First-principles data

Task: estimate the r2SCAN+rVV10 result for MoCl5 adsorbed on a full inhibitor layer of butanethiol (bound by BuSH + OH* → C4H9S* + H2O; 3.3 per nm²), less one molecule per cell, on amorphous HfO2 with 6.7 OH/nm² (simulation cell cross-section 1.19 nm²) (remark: not checked against measurements; includes a rearrangement of the surface; one patch of a glass that a learned potential made).
Answer: molecular adsorption energy (negative if bound) -1.68 eV

Task: estimate the HSE06-D3(BJ)//r2SCAN+rVV10 result for the reaction Mo(PhEt)(PhEt·H)* + H2 → Mo(PhEt·H)(H2)* + PhEt (with the co-reactant's H-H bond parted) on methylated amorphous SiO2 (a model of SiOCH), with 2.8 Si-CH3 and 1.4 OH per nm², carrying the product of O-H* + Mo(PhEt)2 → O-Mo(PhEt)(PhEt·H)* (1.45 nm² cell) (remark: not checked against measurements; a lower path may exist; an approximate top, which may be no true saddle; its electronic state is in doubt; one patch of a glass that a learned potential made; the precursor's own reaction is doubtful; the slab may have a lower form).
Answer: activation barrier (from the adsorbed state) 1.01 eV and transition-state energy (relative to the separated reactants) 0.92 eV

Task: estimate the transition-state theory on r2SCAN+rVV10 result for the reaction HfCl4 → HfCl3* + Cl* at a full inhibitor layer of phenol (bound by phenol → C6H5O* + ½ H2; 2.7 per nm²) on bare W(110) (1.48 nm² cell, gas at 10 Pa) (remark: not checked against measurements; the product can fall back, so it assumes a further step that takes 1 s; with estimated vibrations).
Answer: log10 of the net rate per site in s⁻¹, ignoring competing reactions (150 °C) 2.1, log10 of the net rate per site in s⁻¹, ignoring competing reactions (250 °C) -1.0 and log10 of the net rate per site in s⁻¹, ignoring competing reactions (350 °C) -3.0

Task: estimate the r2SCAN+rVV10 result for the reaction Mo(MeCp)(CO)2(NO) → O* + C8H7MoNO2* (Mo(MeCp)(CO)2(NO) = dicarbonyl(methylcyclopentadienyl)(nitrosyl)molybdenum) at a full inhibitor layer of aniline (bound by aniline → C6H6N* + ½ H2; 2.6 per nm²) on Mo (110), bare (simulation cell cross-section 1.54 nm²) (remark: other bonds change too; the inhibitors move aside, over an unknown barrier).
Answer: reacting N-O distance at the transition state 1.64 Å, reacting N-Mo distance at the transition state 1.98 Å and reacting O-Mo distance at the transition state 2.14 Å

Q: What does rev-vdW-DF2//r2SCAN+rVV10 give for the reaction Ru(tmm)(CO)3 → Ru(tmm)(CO)2* + CO* (Ru(tmm)(CO)3 = tricarbonyl(trimethylenemethane)ruthenium) at a full inhibitor layer of isopropanol (bound by iPrOH → C3H7O* + ½ H2; 5.0 per nm²), less one molecule per cell, on clean (100) surface of TiN (simulation cell cross-section 1.78 nm²) (remark: not checked against measurements; from a constrained structure, not a true saddle; the top may be a constrained point on the way into the layer)?
A: The transition-state energy (relative to the separated reactants) is 1.08 eV and the shift of the transition-state energy by the inhibitor (inhibited less uninhibited surface, each at its best site) is 1.38 eV.

Q: What does rev-vdW-DF2//r2SCAN+rVV10 give for the reaction [C6H6N]* + HfCl4 → Cl* + [C6H6N]HfCl3* at a full inhibitor layer of aniline (bound by aniline → C6H6N* + ½ H2; 3.7 per nm²) on bare Cu(110) (1.08 nm² cell) (remark: not checked against measurements)?
A: The reaction energy (from the separated reactants to the adsorbed products) is -0.39 eV.

Task: estimate the transition-state theory on optB88-vdW//r2SCAN+rVV10 result for bis(ethylcyclopentadienyl)ruthenium adsorbed on a full inhibitor layer of 1-octanethiol (bound by OctSH → C8H17S* + ½ H2; 5.7 per nm²), less one molecule per cell, on bare Ru(0001) (1.57 nm² cell, gas at 10 Pa) (remark: not checked against measurements; the reference layer relaxed to a lower form; with estimated vibrations).
Answer: log10 of the equilibrium fractional coverage by the intact molecule, ignoring reactions (250 °C) -8.1